In3P2As in Pmm2, neutral In-on-As antisite, supercell size: 24 atoms / DFT (PBEsol) (remark: doubtful: the moment doesn't fit the electron count, so bands are partly filled on this k-mesh) / total spin moment per cell 0.502 Bohr magnetons / maximum spin magnetic moment on a single atom 0.068 Bohr magnetons